compound & theory & remark & result \\
\hline
a-GeMgO₃/4H-SiC & r²SCAN & a learned potential made the glass & ρ (insulator) 3.752 g/cc; electronic contribution to the insulator's dielectric constant 2.856 \\
AlGaN₂ (010) (Pmc2₁) [wurtzite (10-10)]/AgGaSe₂ (103) (I-42d) heterojunction & r2SCAN+rVV10 with HSE06 band edges & - & valence band offset (film relative to the substrate) -0.99 eV; conduction band offset (film relative to the substrate) 2.01 eV \\
Sr₄P₂O (001) (I4/mmm) covered by NiB (010) (Cmcm) & r2SCAN+rVV10 & - & smallest cross-interface atomic separation 2.38 Å; dipole potential step across the interface 2.60 eV \\
Ta solute in Ru at 850 K & r²SCAN & - & segregation free energy at grain boundaries (ΔF_seg) -0.294 eV; segregation energy at the most favorable site -0.303 eV; change in crystal volume due to one solute atom 4.084 Å³ \\
Ag (111) coating on SiO₂ (110) (rutile structure) & r2SCAN+rVV10 & - & interfacial separation 2.22 Å \\
BiFeO₃ (11-20) (R3c) covered by Co₂FeSi (110) (Fm-3m) & r2SCAN+rVV10 & this method failed a lab check: work of separation & work per unit area to separate the interface into two free surfaces 1.92 J m-2 \\
Fd-3m MgIn2S4(100) on Fm-3m HgF2(100) & r2SCAN+rVV10 & - & work per unit area to separate the interface into two free surfaces 1.96 J m-2; smallest cross-interface atomic separation 1.88 Å; dipole potential step across the interface -0.15 eV \\
Ca₂GeO₄ (100) (Pnma)/As₂Se₃ (010) (P2₁/c) heterojunction & r2SCAN+rVV10 with HSE06 band edges & - & valence band offset (film relative to the substrate) -0.81 eV; conduction band offset (film relative to the substrate) 2.68 eV \\